First-principles data

Q: What does r2SCAN give for MgPt2Zn2 [C2/m]?
A: The interband ε2 (3 eV) is 11 and the interband ε2 (5 eV) is 6.8.

Q: What does r2SCAN+rVV10 give for K2Ag2Te3 [Cmcm]?
A: The interband ε2 (3 eV) is 3.3 and the interband ε2 (5 eV) is 7.4.

Task: estimate the r2SCAN result for MgZn10In [Pmmm].
Answer: interband ε2 (0.5 eV) 172, interband ε2 (0.75 eV) 111, interband ε2 (1 eV) 73, interband ε2 (1.25 eV) 46, interband ε2 (1.5 eV) 30 and interband ε2 (2 eV) 25

Task: estimate the r2SCAN+rVV10 result for La7SiBi2N2 [I4/mmm].
Answer: interband ε2 (0.5 eV) 40, interband ε2 (0.75 eV) 22, interband ε2 (1 eV) 18, interband ε2 (1.25 eV) 11, interband ε2 (1.5 eV) 9.5 and interband ε2 (2 eV) 10

Task: estimate the r2SCAN result for LaCo2P2 [P4/nmm].
Answer: interband ε2 (0.5 eV) 54, interband ε2 (0.75 eV) 32, interband ε2 (1 eV) 21, interband ε2 (1.25 eV) 15, interband ε2 (1.5 eV) 14 and interband ε2 (2 eV) 15

Q: What does r2SCAN give for Sr2Mg3Au4Al [P-4m2]?
A: The interband ε2 (0.5 eV) is 97, the interband ε2 (0.75 eV) is 57, the interband ε2 (1 eV) is 37, the interband ε2 (1.25 eV) is 26, the interband ε2 (1.5 eV) is 20 and the interband ε2 (2 eV) is 12.

Q: What does r2SCAN give for La2Mg3Zn [R-3m]?
A: The interband ε2 (3 eV) is 7.4 and the interband ε2 (5 eV) is 4.8.

Task: estimate the r2SCAN result for Co2PdTe4 [Fd-3m].
Answer: interband ε2 (0.5 eV) 43, interband ε2 (0.75 eV) 39, interband ε2 (1 eV) 21, interband ε2 (1.25 eV) 14, interband ε2 (1.5 eV) 18 and interband ε2 (2 eV) 18

Task: estimate the r2SCAN result for CaNiAl [Pbcm].
Answer: interband ε2 (3 eV) 8.6 and interband ε2 (5 eV) 4.8

Task: estimate the r2SCAN result for RhCuB [Fdd2].
Answer: interband ε2 (0.5 eV) 75, interband ε2 (0.75 eV) 52, interband ε2 (1 eV) 27, interband ε2 (1.25 eV) 20, interband ε2 (1.5 eV) 21 and interband ε2 (2 eV) 18

Task: estimate the r2SCAN result for CaLaMgAg [P4mm].
Answer: interband ε2 (3 eV) 7.6 and interband ε2 (5 eV) 3.6

Task: estimate the r2SCAN result for Mo2MnGaN [P4/mmm].
Answer: interband ε2 (3 eV) 14 and interband ε2 (5 eV) 11

Q: What does r2SCAN give for Ca2YSc [P4mm]?
A: The interband ε2 (0.5 eV) is 47, the interband ε2 (0.75 eV) is 47, the interband ε2 (1 eV) is 39, the interband ε2 (1.25 eV) is 29, the interband ε2 (1.5 eV) is 21 and the interband ε2 (2 eV) is 10.

Q: What does r2SCAN give for Ca2Au2Al6Si3 [I4mm]?
A: The interband ε2 (3 eV) is 21 and the interband ε2 (5 eV) is 6.8.

Task: estimate the r2SCAN result for VMo2 [C2/m].
Answer: interband ε2 (0.5 eV) 78, interband ε2 (0.75 eV) 51, interband ε2 (1 eV) 46, interband ε2 (1.25 eV) 41, interband ε2 (1.5 eV) 33 and interband ε2 (2 eV) 27

Task: estimate the r2SCAN result for LaNi2Au3 [Imm2].
Answer: interband ε2 (0.5 eV) 41, interband ε2 (0.75 eV) 57, interband ε2 (1 eV) 57, interband ε2 (1.25 eV) 41, interband ε2 (1.5 eV) 31 and interband ε2 (2 eV) 19